Calculated properties

Compound, Symmetry, System, Functional, Result, expt.
yttrium oxyfluoride, "P-4, no. 81", temperature: 300, Boltzmann equation in r2SCAN, "mean lattice thermal conductivity in r2SCAN at 300 K 1.82 W/(m K); mean width of the phonons, as a share of their frequency, in r2SCAN at 300 K 4.8 %; share of the lattice thermal conductivity that is tunnelling between modes at 300 K by the Boltzmann equation in r2SCAN 52.22 %", -
ordered BeTe0.5Se0.5, "I-42d, no. 122", temperature: 300, Boltzmann equation in r2SCAN, "mean lattice thermal conductivity in r2SCAN at 300 K 42.4 W/(m K); lattice thermal conductivity in its worst direction at 300 K by the Boltzmann equation in r2SCAN 41.85 W/(m K); ratio of the best direction's lattice thermal conductivity to the worst's at 300 K by the Boltzmann equation in r2SCAN 1.04; mean width of the phonons, as a share of their frequency, at 300 K by the Boltzmann equation in r2SCAN 0.28 %; share of the lattice thermal conductivity that is tunnelling between modes at 300 K by the Boltzmann equation in r2SCAN 0.43 %", -
Lu2O3, R-3c, temperature: 300, Boltzmann equation in r2SCAN, "mean lattice thermal conductivity in r2SCAN at 300 K 15.6 W/(m K); lattice thermal conductivity in its worst direction at 300 K by the Boltzmann equation in r2SCAN 15.26 W/(m K); ratio of the best direction's lattice thermal conductivity to the worst's at 300 K by the Boltzmann equation in r2SCAN 1.04; mean width of the phonons, as a share of their frequency, at 300 K by the Boltzmann equation in r2SCAN 1.71 %; share of the lattice thermal conductivity that is tunnelling between modes at 300 K by the Boltzmann equation in r2SCAN 1.76 %", Lu2O3 (bixbyite): thermal conductivity 12.2 W/(m K) (undoped)
calcium magnesium nitride, "P-3m1, no. 164", temperature: 300, Boltzmann equation in r2SCAN, "mean lattice thermal conductivity in r2SCAN at 300 K 15.6 W/(m K); lattice thermal conductivity in its worst direction at 300 K by the Boltzmann equation in r2SCAN 13.25 W/(m K); ratio of the best direction's lattice thermal conductivity to the worst's at 300 K by the Boltzmann equation in r2SCAN 1.26; mean width of the phonons, as a share of their frequency, at 300 K by the Boltzmann equation in r2SCAN 1.57 %; share of the lattice thermal conductivity that is tunnelling between modes at 300 K by the Boltzmann equation in r2SCAN 2.00 %", -